Formula	Space group	Case	Functional	Ionization potential [eV]
Na2PtH6 (1 1 0) surface	Fm-3m, no. 225	10.2 Å film	PBE0@PBE	7.35
In2AlPAs2	Imm2	(010) surface, 12.5 Å film	DFT-PBEsol	4.99
ordered InP0.6As0.4 (1 0 0) surface	I-4m2, no. 119	8.4 Å film	PBE+D3(BJ)	5.12
2H-SiC (10-10) surface	P63mc, no. 186	8.0 Å film, hydrogen-capped	DFT (r2SCAN)	5.16